{"compound": "bare Co(0001)", "system": "O atom (bonded to 3 Co of the surface; one of 2 alike) of the adsorbed product of the step O2 → O* + O* (O2 dissociates at its O-O bond), coverage 1.19 per nm²", "method": "r²SCAN on r²SCAN+rVV10 geometries", "remark": "the product may have lower forms", "Bader charge of O (ground state) [e]": -0.95, "Bader charge of O (with the core hole, counting its charge) [e]": -0.70, "local spin moment of O (ground state) [μB]": 0.23, "local spin moment of O (with the core hole) [μB]": 0.10, "adsorbate's gain of Bader electrons with the core hole (which overstates the charge transfer)": 0.77}
{"compound": "ordered Hf0.5Zr0.5O2", "space_group": "Pc, no. 7", "system": "Ta_Hf-F_O associate, polar orthorhombic phase, Hf and Zr in alternate (001) planes, charge -2, on the O site with 2 Hf at 2.13 to 2.25 Å and 2 Zr at 2.13 to 2.26 Å", "method": "r²SCAN", "Bader charge of O (one atom 3.7 Å from the defect's centre) [e]": -1.33, "Bader charge of O (one atom 4.0 Å from the defect's centre) [e]": -1.34, "Bader charge of O (one atom 4.4 Å from the defect's centre) [e]": -1.34, "Bader charge of Zr (one atom 4.4 Å from the defect's centre) [e]": 2.38, "Bader charge of O (mean over 2 atoms 5.7 Å from the defect's centre) [e]": -1.33, "Bader charge of O (one atom 5.9 Å from the defect's centre) [e]": -1.33}